DFT results

MoSi2 (C11b), (112)[1-10] symmetric tilt GB, As on Si site, one solute atom per 0.82 nm² / r2SCAN (remark: not checked against measurements; the solute relaxes over 1 Å off that site) / lowest segregation energy, referenced to a substitutional site in bulk MoSi2 (negative values favour segregation) -0.67 eV